Computed values

crystal  space group  system  theory  remark  result
Pb3ZrTi2O9  Pmm2  Zr vacancy  r2SCAN with HSE06 band edges  further charges may be stable  no-phonon line energy for electron trapping by the defect in charge state 0 2.62 eV; Franck–Condon shift for electron capture at charge 0 0.94 eV; ⟨ħω⟩ (e⁻ capture, initial q = 0) 116 meV; classical CC-diagram barrier to nonradiative electron trapping by a defect of charge 0 0.74 eV; peak emission energy E_em for electron capture at charge 0 (if radiative) 1.68 eV; free-to-bound emission linewidth at room temperature (electron capture in charge state 0) 0.79 eV
La3InO6  No. 36  La-on-In antisite (La_{In})  r2SCAN with HSE06 band edges  further charges may be stable  zero-phonon transition energy for hole capture by the q = -2 defect 3.27 eV; lattice relaxation energy for hole capture by the -2 charge state 1.11 eV; ⟨ħω⟩ (h⁺ capture, initial q = -2) 36 meV; classical barrier height E_b for nonradiative h⁺ capture at q = -2 1.04 eV; PL peak position for radiative hole capture by the -2 charge state 2.15 eV; emission FWHM at room temperature for hole capture in charge state -2 0.61 eV
bismuthinite (Bi2S3)  No. 62  S self-interstitial (S_{i})  r2SCAN+rVV10 with HSE06 band edges  -  no-phonon line energy for electron trapping by the defect in charge state +4 1.00 eV; Franck–Condon shift for electron capture at charge +4 0.92 eV; ⟨ħω⟩ (e⁻ capture, initial q = +4) 16 meV; lower bound on the electron–phonon coupling strength (Huang–Rhys S) for electron capture at defect charge +4 57.4; classical CC-diagram barrier to nonradiative electron trapping by a defect of charge +4 0.00 eV
SrBiO2Br  Cmcm  O on Br's site  r2SCAN with HSE06 band edges  -  no-phonon line energy for electron trapping by the defect in charge state 0 2.37 eV; Franck–Condon shift for electron capture at charge 0 0.86 eV; peak emission energy E_em for electron capture at charge 0 (if radiative) 1.51 eV; free-to-bound emission linewidth at room temperature (electron capture in charge state 0) 0.56 eV
SrCa(CO3)2  No. 26  N dopant on an O site (N_{O}), 4c (0.21, 0.49, 0.04)  r2SCAN with HSE06 band edges  further charges may be stable  no-phonon line energy for electron trapping by the defect in charge state 0 3.90 eV; Franck–Condon shift for electron capture at charge 0 1.32 eV; ⟨ħω⟩ (e⁻ capture, initial q = 0) 92 meV; lower bound on the electron–phonon coupling strength (Huang–Rhys S) for electron capture at defect charge 0 14.4; classical CC-diagram barrier to nonradiative electron trapping by a defect of charge 0 1.26 eV; peak emission energy E_em for electron capture at charge 0 (if radiative) 2.58 eV
AgMoO2(PO4)  P21/c  Cl on O's site, site 4e at 0.04 0.16 0.76  r2SCAN with HSE06 band edges  -  zero-phonon transition energy for hole capture by the q = 0 defect 1.91 eV; lattice relaxation energy for hole capture by the 0 charge state 0.72 eV; ⟨ħω⟩ (h⁺ capture, initial q = 0) 82 meV; classical barrier height E_b for nonradiative h⁺ capture at q = 0 0.49 eV; PL peak position for radiative hole capture by the 0 charge state 1.19 eV; emission FWHM at room temperature for hole capture in charge state 0 0.60 eV
Y2TeSe2  Immm  N on Te's site  r2SCAN+rVV10 with HSE06 band edges  further charges may be stable  no-phonon line energy for electron trapping by the defect in charge state 0 1.82 eV; Franck–Condon shift for electron capture at charge 0 0.38 eV; ⟨ħω⟩ (e⁻ capture, initial q = 0) 21 meV; lower bound on the electron–phonon coupling strength (Huang–Rhys S) for electron capture at defect charge 0 18.3; classical CC-diagram barrier to nonradiative electron trapping by a defect of charge 0 1.39 eV; peak emission energy E_em for electron capture at charge 0 (if radiative) 1.45 eV
MgGa2GeN4  No. 121  Mg vacancy (V_{Mg})  r2SCAN with HSE06 band edges  -  no-phonon line energy for electron trapping by the defect in charge state -1 1.45 eV; Franck–Condon shift for electron capture at charge -1 0.59 eV; ⟨ħω⟩ (e⁻ capture, initial q = -1) 60 meV; lower bound on the electron–phonon coupling strength (Huang–Rhys S) for electron capture at defect charge -1 9.9; classical CC-diagram barrier to nonradiative electron trapping by a defect of charge -1 0.31 eV; peak emission energy E_em for electron capture at charge -1 (if radiative) 0.86 eV